bare W(110), surface W atom (bonded to H and 10 W; level with the adsorbate-free surface's top heavy atom; one of 2 alike) beside reacted HexSH (split into C6H13S (on W) and H (on W)), coverage 0.88 per nm² | r2SCAN on r2SCAN+rVV10 geometries (remark: other products may be lower) | ground-state Bader charge of W: 0.12 e | QTAIM charge of W in the presence of the core hole, including the hole's charge: -0.47 e | CLS_max − CLS_min for W 4f7/2 over like atoms (initial state): 0.07 eV